Simulation summary

According to r²SCAN ΔSCF on r²SCAN+rVV10 geometries, a Hf atom (in C13H17HfO; bonded to O and 10 C, and to O of the surface) of reacted Hf(MeCp)2Me(OMe) (split into C13H17HfO (on O) and CH3 (on Cu)) on clean Cu₂O(111) surface (coverage 0.81 × 10¹⁴ cm⁻²) (remark: not checked against measurements; another termination may be more stable; the surface is metastable, as it has a lower form; includes a rearrangement of the slab; other products may be lower; less sure for a transition metal in a compound) has an initial-state part of the Hf 4f7/2 shift (relative to Hf bonded to O and 11 C in gaseous Hf(MeCp)2Me(OMe)) of 1.99 eV.